Computed values

[optB88-vdW] IrCoCuSi (F4̄3m): DOS near EF (about ±0.4 eV) = 0.660 states/eV per atom
[PBEsol] Mo₅B₃ (Fmmm): DOS near EF (about ±0.4 eV) = 0.514 states/eV per atom
[r²SCAN] scheelite-type lutetium orthovanadate, Bi_V defect, 1 in every 4 substituted: lattice constant a = 5.062 Å, c-axis lattice parameter = 10.99 Å, average nearest-neighbor distance at the 4-coordinate dopant site = 1.989 Å, volumetric strain based on volume per atom = 3.754 %
[PET-OMat-S+D3(BJ) (machine-learned potential)] ZrRuIrAl (F-43m): volume per atom = 15.3 Å³/atom
[optB88-vdW] V₂CS₂ (R3̄m), As_S defect, 1 in every 14 substituted (remark: doubtful: it includes the strain energy of another functional's geometry): ΔE_sub = 1.50 eV
[PBEsol] Fe₂Ni₇ (P3̄1m), neutral Vac_Ni defect (next to 6 Fe and 6 Ni), 27-site supercell, μ_Ni at the Ni-rich limit: defect formation energy = 2.01 eV
[PBEsol] (010) ordered Hg₀.₅Zn₀.₅S surface (Cm), 3.9 Å thick layer: electron affinity (EA) = 3.97 eV
[r²SCAN] LaLuCu₂O₅ (Cm): DOS near EF (about ±0.4 eV) = 0.232 states/eV per atom
[r²SCAN] BeCd₂HgTe₄ (I4̄2m): elastic-constant Debye temperature TD = 181.6 K
[PBEsol] CaScMg₄Cu₄ (P1̄): incompressibility = 56 GPa
[SevenNet-0 (machine-learned potential)] (010) Li₂PbGeS₃Se surface (Cm), 9.2 Å thick layer: surface energy σ = 0.25 J/m²
[PBEsol] V6WMo (Amm2): DOS near EF (about ±0.4 eV) = 1.258 states/eV per atom
[HSE06] Zr3Pt2AuAl3 (P-62m), (10-10) surface, 5.9 Å film: DOS near EF (about ±0.2 eV) = 0.418 states/eV per atom
[PBEsol] ordered Mg₀.₅Hg₀.₅Te (P3m1): electron band mass = 0.04 m₀
[r²SCANh] orthorhombic tin monosulfide (Pnma): calculated width of the largest electronic gap close to EF = 1.567 eV, calculated energy gap between occupied and unoccupied states = 1.567 eV [experimental value: band gap = 1.1 eV]
[HSE06] WMo₃S₆Te₂ (P3m1), Cr_Mo defect (site 1 of 3), 1 in every 9 substituted: calculated width of the largest electronic gap close to EF = 0.486 eV, calculated energy gap between occupied and unoccupied states = 0.486 eV